Compound	Symmetry	Case	expt.	Functional	Remark	Work function Φ [eV]
NbAu2	#191	(10-10) surface plane, 16.0 Å film	-	r2SCAN meta-GGA	-	5.31
PtAg2	#164	(10-11) surface plane, 6.9 Å film	-	DFT-LDA	-	4.94
MnRuSe2	#115	2D form, 1 layer	-	rVV10	-	4.35
ScPd2AgGa2	P-3m1	(11-20) surface, 8.8 Å film	-	HSE06 hybrid DFT	-	4.37
Ni2Sn3	-	(0001) film, about 12 Å thick, with Al for the outermost Sn	-	DFT-LDA	-	4.43
LaCoNiAs2	#119	(100) surface plane, 8.1 Å film	-	HSE06 hybrid DFT	doubtful	4.10
Ag4Al3	C2/m	(100) surface, 11.0 Å film	-	HSE06 hybrid DFT	-	4.44
Na3As-type Na3P	-	(10-10) surface plane, 12.8 Å film	-	r2SCAN meta-GGA	-	2.99
RhNi4	#139	(110) surface plane, 7.2 Å film	-	DFT (PBEsol)	-	5.07
Sr2GdO4	Pbam	(100) surface, 15.3 Å film	-	r2SCAN meta-GGA	-	5.18
RuPt8	#139	(110) surface plane, 5.9 Å film	-	HSE06 hybrid DFT	-	5.76
Pd6Al5	#71	(001) surface plane, 19.3 Å film	-	r2SCAN meta-GGA	-	4.79
Ti3MoCo2Si3	#38	(010) surface plane, 5.4 Å film	-	optPBE-vdW	-	4.22
Y3Ru2Au	#123	(110) surface plane, 4.8 Å film	-	DFT (PBEsol)	-	2.91
Sc3Rh4Zn	R-3m	(10-10) surface, 5.1 Å film	-	DFT (PBEsol)	-	3.75
LaIrSn3	#107	(100) surface plane, 7.1 Å film	-	r2SCAN meta-GGA	-	4.15
ordered Hf0.8Ti0.2N	#87	(100) surface plane, 14.1 Å film	-	MS1	-	2.25
HfZrMoIr	#216	(110) surface plane, 4.6 Å film	-	TASK	-	3.74
YZrAs	#129	(100) surface plane, 6.1 Å film	-	MS0	-	3.58
D023 ZrAl3	I4/mmm	(100) surface, 10.0 Å film	ZrAl3 (phase not stated): work function = 3.31 eV (1400 K, approximate)	r2SCAN meta-GGA	-	4.35
BaInP	#129	(110) surface plane, 9.6 Å film	-	r2SCAN+SOC	-	3.53
LaPtGeSi	#11	(010) surface plane, 13.0 Å film	-	r2SCAN+D3(BJ)-ATM+SOC	-	3.87
Ti5AlSn2	#140	(101) surface plane, 11.5 Å film	-	r2SCAN+D3(BJ)-ATM	-	3.87
Nb4Mo	-	(110) slab, about 10 Å thick ({310} on the underlying cubic axes), with Ta for the outermost Nb	-	r2SCAN meta-GGA	-	3.83
TiIrPdCu	F-43m	(110) surface, 6.4 Å film	-	HSE06 hybrid DFT	-	4.51
ZrTiCu	#129	(100) surface plane, 4.6 Å film	-	DFT (PBEsol)	-	3.69
RuI3	P-31m	sheet, 1 layer	-	r2SCAN+D3(BJ)	-	5.31
Pd5Ag	#123	(101) surface plane, 10.7 Å film	-	r2SCAN+SOC	-	4.77
CaZr4Zn5	P4/mmm	(101) surface, 9.9 Å film	-	DFT-LDA	-	3.91
Sc6SeS5	#12	(010) surface plane, 5.5 Å film	-	r2SCAN meta-GGA	-	2.77
ThCd2	#191	(10-11) surface plane, 10.6 Å film	-	mBEEF	-	3.71
Ta3Mo	#51	(100) surface plane, 9.2 Å film	-	r2SCAN+SOC	-	4.79